Simulation summary

compound & symmetry & functional & result \\
\hline
Ge$_5$La$_8$P & I$\bar{4}$ & r2SCAN meta-GGA & C$_{16}$ -1.9 GPa \\
triclinic Nd₂Co(SO₄)₂(TeO₃)₂ & #2 & r2SCAN+U & C$_{11}$ 97.8 GPa; C$_{12}$ 30.1 GPa; C$_{13}$ 42.1 GPa; C$_{22}$ 93.7 GPa; C$_{23}$ 37.1 GPa; C$_{33}$ 73.8 GPa \\
Mo$_2$NbW & P4/mmm & r2SCAN meta-GGA & C$_{11}$ 408 GPa; C$_{12}$ 220 GPa; C$_{13}$ 156 GPa; C$_{33}$ 469 GPa; C$_{44}$ 96.1 GPa; C$_{66}$ 158 GPa \\
AlCu$_2$SSe$_2$ & Cc & r2SCAN meta-GGA & C$_{44}$ 18.2 GPa; C$_{55}$ 23.8 GPa; C$_{66}$ 29.6 GPa; C$_{15}$ 10.5 GPa; C$_{25}$ -10.5 GPa; C$_{35}$ -0.6 GPa \\
CuMnPd$_2$ & P4/mmm & r2SCAN meta-GGA & C$_{11}$ 220 GPa; C$_{12}$ 99.4 GPa; C$_{13}$ 145 GPa; C$_{33}$ 186 GPa; C$_{44}$ 97.5 GPa; C$_{66}$ 66.8 GPa \\
LuMoO$_4$ & C2/c & r2SCAN+U & C$_{11}$ 296 GPa; C$_{12}$ 96.7 GPa; C$_{13}$ 150 GPa; C$_{22}$ 257 GPa; C$_{23}$ 117 GPa; C$_{33}$ 320 GPa \\
AuF & Pnma & r2SCAN+rVV10 & C$_{44}$ 10.2 GPa; C$_{55}$ 17.7 GPa; C$_{66}$ 70.0 GPa \\
Co$_4$FeGa & C2/m & r2SCAN meta-GGA & C$_{11}$ 285 GPa; C$_{12}$ 155 GPa; C$_{13}$ 122 GPa; C$_{22}$ 250 GPa; C$_{23}$ 150 GPa; C$_{33}$ 249 GPa \\
Si$_2$TaZr$_3$ & Fmm2 & r2SCAN meta-GGA & C$_{11}$ 287 GPa; C$_{12}$ 87.1 GPa; C$_{13}$ 87.1 GPa; C$_{22}$ 272 GPa; C$_{23}$ 87.3 GPa; C$_{33}$ 290 GPa \\
FeOSe & P2$_1$/c & r2SCAN meta-GGA & C$_{46}$ -2.7 GPa \\
AlP3O9 & Cc & r2SCAN meta-GGA & C$_{11}$ 162 GPa; C$_{12}$ 44.0 GPa; C$_{13}$ 19.1 GPa; C$_{22}$ 174 GPa; C$_{23}$ 48.0 GPa; C$_{33}$ 137 GPa \\
Au$_2$Ga$_2$Pd & C2/m & r2SCAN meta-GGA & C$_{44}$ 51.0 GPa; C$_{55}$ 42.3 GPa; C$_{66}$ 39.8 GPa; C$_{15}$ 0.5 GPa; C$_{25}$ -3.0 GPa; C$_{35}$ -0.4 GPa \\
Au$_4$InLa$_2$Si$_3$ & P$\bar{4}$m2 & r2SCAN meta-GGA & C$_{11}$ 157 GPa; C$_{12}$ 58.6 GPa; C$_{13}$ 96.4 GPa; C$_{33}$ 145 GPa; C$_{44}$ 44.3 GPa; C$_{66}$ 44.5 GPa \\
Al$_2$CFeTa$_3$ & Fd$\bar{3}$m & r2SCAN meta-GGA & C$_{11}$ 429 GPa; C$_{12}$ 98.1 GPa; C$_{44}$ 155 GPa \\
Pt$_{11}$W$_3$ & Amm2 & r2SCAN meta-GGA & C$_{44}$ 118 GPa; C$_{55}$ 76.5 GPa; C$_{66}$ 58.3 GPa \\
PSe$_2$Sn$_3$ & I4/mmm & r2SCAN+rVV10 & C$_{11}$ 108 GPa; C$_{12}$ 67.3 GPa; C$_{13}$ 15.8 GPa; C$_{33}$ 110 GPa; C$_{44}$ 13.1 GPa; C$_{66}$ 50.8 GPa \\
As$_2$Li$_2$O$_8$Th & P2$_1$/c & r2SCAN meta-GGA & C$_{11}$ 92.7 GPa; C$_{12}$ 50.5 GPa; C$_{13}$ 49.5 GPa; C$_{22}$ 107 GPa; C$_{23}$ 37.0 GPa; C$_{33}$ 153 GPa \\
CoFe$_2$ & Cmmm & r2SCAN meta-GGA & C$_{11}$ 362 GPa; C$_{12}$ 146 GPa; C$_{13}$ 89.0 GPa; C$_{22}$ 297 GPa; C$_{23}$ 144 GPa; C$_{33}$ 356 GPa \\
Fe$_2$Ni$_9$V & P4/mmm & r2SCAN meta-GGA & C$_{11}$ 316 GPa; C$_{12}$ 174 GPa; C$_{13}$ 175 GPa; C$_{33}$ 316 GPa; C$_{44}$ 149 GPa; C$_{66}$ 149 GPa \\
C$_{15}$H$_9$BrCl$_2$O & P$\bar{1}$ & r2SCAN+rVV10 & C$_{11}$ 20.8 GPa; C$_{12}$ 9.2 GPa; C$_{13}$ 6.9 GPa; C$_{22}$ 16.2 GPa; C$_{23}$ 10.1 GPa; C$_{33}$ 39.7 GPa \\
NiRu$_2$Y$_4$ & R$\bar{3}$m & r2SCAN meta-GGA & C$_{11}$ 127 GPa; C$_{12}$ 66.6 GPa; C$_{13}$ 74.2 GPa; C$_{33}$ 109 GPa; C$_{44}$ 48.7 GPa; C$_{14}$ 18.5 GPa \\
AuScSnTe$_3$ & P2$_1$/m & r2SCAN+rVV10 & C$_{44}$ 26.5 GPa; C$_{55}$ 23.6 GPa; C$_{66}$ 2.1 GPa; C$_{15}$ 7.1 GPa; C$_{25}$ -0.3 GPa; C$_{35}$ 5.0 GPa \\
AsCo$_2$NY & Cmcm & r2SCAN meta-GGA & C$_{11}$ 243 GPa; C$_{12}$ 128 GPa; C$_{13}$ 109 GPa; C$_{22}$ 252 GPa; C$_{23}$ 81.7 GPa; C$_{33}$ 298 GPa \\
CdC$_2$O$_2$N$_2$H$_6$I$_2$ & P$\bar{1}$ & r2SCAN+rVV10 & C$_{24}$ -0.3 GPa; C$_{25}$ -1.0 GPa; C$_{26}$ -5.5 GPa; C$_{34}$ -12.1 GPa; C$_{35}$ -3.6 GPa; C$_{36}$ -1.4 GPa \\
Au$_6$Ge$_2$Zn & C2/m & r2SCAN meta-GGA & C$_{11}$ 112 GPa; C$_{12}$ 84.3 GPa; C$_{13}$ 80.9 GPa; C$_{22}$ 136 GPa; C$_{23}$ 79.3 GPa; C$_{33}$ 119 GPa \\
O$_{12}$UY$_6$ & R$\bar{3}$ & r2SCAN meta-GGA & C$_{11}$ 233 GPa; C$_{12}$ 125 GPa; C$_{13}$ 89.2 GPa; C$_{33}$ 249 GPa; C$_{44}$ 68.7 GPa; C$_{14}$ -15.0 GPa \\
CaInPd & Pnma & r2SCAN meta-GGA & C$_{44}$ 41.0 GPa; C$_{55}$ 22.7 GPa; C$_{66}$ 27.5 GPa \\
Cu$_5$F$_{14}$Sr$_2$ & C2/c & r2SCAN meta-GGA & C$_{44}$ 27.2 GPa; C$_{55}$ 20.7 GPa; C$_{66}$ 1.5 GPa; C$_{15}$ -5.7 GPa; C$_{25}$ -7.2 GPa; C$_{35}$ 5.5 GPa \\
sanguite (KCuCl3) & P21/c & r2SCAN meta-GGA & C$_{44}$ 12.5 GPa; C$_{55}$ 12.1 GPa; C$_{66}$ 11.1 GPa; C$_{15}$ 6.1 GPa; C$_{25}$ 3.2 GPa; C$_{35}$ 3.6 GPa \\
AuPt$_2$Zr$_2$ & P4/mbm & r2SCAN meta-GGA & C$_{11}$ 231 GPa; C$_{12}$ 146 GPa; C$_{13}$ 142 GPa; C$_{33}$ 223 GPa; C$_{44}$ 61.8 GPa; C$_{66}$ 71.9 GPa \\
AgHf$_4$Pt & P4/mmm & r2SCAN meta-GGA & C$_{11}$ 223 GPa; C$_{12}$ 90.3 GPa; C$_{13}$ 115 GPa; C$_{33}$ 164 GPa; C$_{44}$ 76.8 GPa; C$_{66}$ 62.4 GPa \\
CoGe$_2$Rh & Pmc2$_1$ & r2SCAN meta-GGA & C$_{11}$ 185 GPa; C$_{12}$ 114 GPa; C$_{13}$ 120 GPa; C$_{22}$ 265 GPa; C$_{23}$ 129 GPa; C$_{33}$ 297 GPa \\